DFT results

Compound, Case, Theory, Remark, Quadrupole coupling C_Q of ¹⁷O [MHz]
a-InGaZnO4 obtained at a quenching rate of 3 K ps⁻¹, "O atom (bonded to 1 In and 4 Zn; 3.44 Å from the defect) at an O vacancy holding one H (charge +1; as H on metal; the missing O was bonded to 2 In and 1 Zn; nearest metals Zn at 1.8 Å, In at 2.1 Å, In at 2.1 Å, Ga at 3.3 Å and Zn at 3.5 Å)", HSE06 on r2SCAN geometries, such values missed their lab check; a learned potential made the glass, -2.38